First-principles data

## orthorhombic Rh5Al3 [#65]
r²SCAN results
calculated band-gap energy: 0.0 eV

## hexagonal Ti2RuAgAl2 [#187]
HSE results
calculated band-gap energy: 0.0 eV

## tetragonal Ca2HgNP [#123]
rVV10 results
calculated band-gap energy: 0.0 eV

## trigonal Mg2CdO3 [#164], +1.6% (10-10) biaxial strain
revM11 results
calculated band-gap energy: 9.2 eV

## orthorhombic indium monoselenide [#58]
r2SCAN+rVV10 results
calculated band-gap energy: 0.9 eV
experimental value: InSe (phase not stated): band gap = 1.32 eV (0 K)

## rhombohedral RhIr2Al4 [#166]
HSE results
calculated band-gap energy: 0.0 eV

## trigonal Sn2Si3C4Ge [#156], under uniaxial strain of +1% in the [11-20] direction, other dimensions fixed
LAK results
calculated band-gap energy: 0.0 eV

## orthorhombic potassium orthovanadate [#44]
HSE results
calculated band-gap energy: 4.5 eV

## monoclinic InAl3P2As2 [#8]
DSH results
calculated band-gap energy: 2.4 eV

## orthorhombic W2V2CN3 [#65], in the unit cell of Ti2V2CN3
DFT-LDA results
calculated band-gap energy: 0.0 eV

## rock-salt magnesium selenide, -3% (001) biaxial strain
QSGW results
calculated band-gap energy: 3.4 eV
experimental value: unstrained MgSe (zinc blende, F-43m): band gap = 4.05 eV (300 K)

## orthorhombic Ge2AlTaO6 [#25]
HISS results
calculated band-gap energy: 3.4 eV

## Ti2AlC MAX phase
HISS+SOC results
calculated band-gap energy: 0.0 eV
experimental value: band gap = 0 eV (MAX phase, a metal, no gap)

## trigonal scandium oxysulfide [#164], -1.5% (0001) biaxial strain
HSE results
calculated band-gap energy: 3.1 eV

## RbO3 [P21]
MS1 results
calculated band-gap energy: 0.0 eV

## tetragonal HfTiWPd [#99], in the unit cell of HfTiNbPd
SOGGA11 results
calculated band-gap energy: 0.0 eV